Computed values

intermetallic Mg$_{2}$Ti$_{2}$Zr (No. 139) | PET-OMAD-S (machine-learned potential) (remark: doubtful: it relaxed to a cell whose proportions differ from the given one's by over 8%) | min. optical phonon freq. at Γ (imag. as negative): 103.2 cm-1
monoclinic AlNbO4 (C2/m) | DFT (r2SCAN) | one-third of the trace of the high-frequency dielectric tensor: 3.899 | polarization-averaged long-wavelength refractive index: 1.975
silver mercury indium telluride (Ag$_{3}$Hg$_{2}$In$_{3}$Te$_{8}$) (No. 81) | DFT (r2SCAN) | volume: 34 Å^3/atom
ordered Hg$_{0.25}$Mg$_{0.75}$S$_{0.25}$Te$_{0.75}$ (No. 5), on the lattice of HgMn3STe3 | MACE-MPA-0 (machine-learned potential) (remark: doubtful) | highest zone-center phonon frequency of the computed cell: 317.9 cm-1
SnSi$_{2}$O$_{6}$ (No. 5) | DFT (r2SCAN) | one-third of the trace of the high-frequency dielectric tensor: 2.659 | polarization-averaged long-wavelength refractive index: 1.631
beryllium magnesium cadmium selenide (Be$_{3}$Mg$_{2}$CdSe$_{6}$) (No. 5) | PET-MAD-S 1.6 (machine-learned potential) | arithmetic mean of the Voigt and Reuss shear moduli: 28.54 GPa | VRH-averaged elastic modulus E: 73.80 GPa | highest zone-center phonon frequency of the computed cell: 506.0 cm-1 | ΔH$_{mix}$ relative to BeMgSe$_{2}$ (P$\bar{4}$m2) and BeCdSe$_{2}$ (P$\bar{4}$m2): 0.085 meV atom⁻¹ | Poisson's ratio from the Hill-averaged bulk and shear moduli: 0.293 | v$_{L}$ (polycrystal): 4.814 km/s
V4CrMn (P4/mmm) | LDA (VWN) | DOS near E$_{F}$ (about ±0.2 eV): 0.849 states/eV per atom
hafnium zirconium vanadium nitride (HfZr$_{2}$VN$_{4}$) (No. 139) | PET-OMat-S (machine-learned potential) (remark: not the ground state) | arithmetic mean of the Voigt and Reuss shear moduli: 128.9 GPa | VRH-averaged elastic modulus E: 328.6 GPa | C11: 498.6 GPa | C12: 120.8 GPa | C13: 110.8 GPa | C33: 504.3 GPa